DFT results

At the HSE06 level, AlInPSb (space group Pm, monoclinic) shows an enthalpy of formation of -0.32 eV atom⁻¹.

At the SevenNet-0 (machine-learned potential) level, MgCu2SnTe3Se (space group Cm) shows a cell volume per atom of 29.3 Å^3/atom.